Within optB88-vdW//rev-vdW-DF2, the reaction AlH(CH3)2* → AlH(CH3)* + CH3* on Al-terminated γ-TiAl(110) precovered with 7.3 I per nm² (1.37 nm² cell) (remark: the same calculation in rev-vdW-DF2 missed its lab check on clean surfaces' barriers; the layer has a lower arrangement that the search missed; the barrier may be too high, as the path starts above the reactants' lowest state; the surface itself rearranges; counts from the reactant's rearranged layer; the top may be too high, as its layer is in a higher form than the reactant's; the search may have missed a lower arrangement of the layer; may include a further rebuilding of the surface; no saddle was found on the path; it binds differently on the clean surface; the clean surface's value is doubtful) is found to have a coverage-induced shift of the proposed path's energy maximum (vs. clean surface, gas-phase reference) of 1.52 eV.